First-principles data

According to r2SCAN+U, Ba₂VSi₂O₇Br [P4bm, no. 100] has a density ρ of 4.73 g/cm3 and an energy relative to the most stable decomposition products of 17 meV atom⁻¹.

At the r2SCAN level, Ti₃W₂C₅ [R3̄m, no. 166] (NM calculation) shows a density ρ of 9.39 g/cm3, a cohesive energy Ec of 7.49 eV per atom and a D(EF) of 0.062 per eV per atom.

At the PBE level, CsAlF₄ [I4̄2m, no. 121] shows a density ρ of 2.65 g/cm3, an energy relative to the most stable decomposition products of 33 meV atom⁻¹ and a cohesive energy Ec of 4.78 eV per atom.

According to r2SCAN, La₂CuSbS₅ [Ima2, no. 46] has a density ρ of 5.31 g/cm3, an energy relative to the most stable decomposition products of -2 meV atom⁻¹ and a cohesive energy Ec of 4.77 eV per atom.